HgZnTe2 (Pmc21)
functional: r²SCAN+rVV10
electron m* (∥ c): 0.057 m0
effective electron mass in the a direction: 0.061 m0
electron effective mass along the b axis: 0.065 m0

Ag2PO4 (#2)
functional: r2SCAN
electron effective mass in a direction tilted 16 degrees from the a axis: 1.6 m0
electron effective mass at 19° from the b axis: 3.4 m0
electron effective mass along a direction 8° from the reciprocal axis c*: 12 m0